DFT results

Formula	Symmetry	Case	Theory	Result
CaF₂	Fm3̄m, #225	+0.75% uniaxial deformation along [110]	PBE	frequency of the lowest Γ-point optical mode (negative values denote imaginary frequencies) 233.0 1/cm
3C-CGe	-	+1.2% uniaxial deformation along [111]	PBE	frequency of the lowest Γ-point optical mode (negative values denote imaginary frequencies) 630.4 1/cm; mean clamped-ion dielectric constant 8.203; static refractive index n(0) averaged over directions 2.864; optical birefringence (extraordinary minus ordinary) 0.038